Calculated properties

DFT (r2SCAN) run on α-F3Ga(10-14), F-terminated, with GaF beneath finished: outer atoms move out from slab middle (F) = 0.45 Å
r²SCAN+rVV10 with HSE06 band edges run on Cu2MgSiTe3S (Cm), Al on Mg's site finished: zero phonon line (hole capture at charge 0) = 1.38 eV, relaxation energy (hole capture at charge 0) = 0.26 eV, mean phonon energy (hole capture at charge 0) = 26 meV, lower bound on the Huang Rhys factor (hole capture at charge 0) = 10.0, classical barrier to nonradiative capture (hole capture at charge 0) = 1.18 eV, emission peak if radiative (hole capture at charge 0) = 1.12 eV
DFT (r2SCAN) run on AgBS2 (I-42d), (102) surface, ending in S over Ag2B2S2 finished: surface energy = 0.30 J/m2
r²SCAN with HSE06 band edges run on BeCN2 (No. 119), H_i finished: zero phonon line (electron capture at charge 0) = 2.59 eV, relaxation energy (electron capture at charge 0) = 0.72 eV, mean phonon energy (electron capture at charge 0) = 114 meV, lower bound on the Huang Rhys factor (electron capture at charge 0) = 6.3, classical barrier to nonradiative capture (electron capture at charge 0) = 1.22 eV, emission peak if radiative (electron capture at charge 0) = 1.87 eV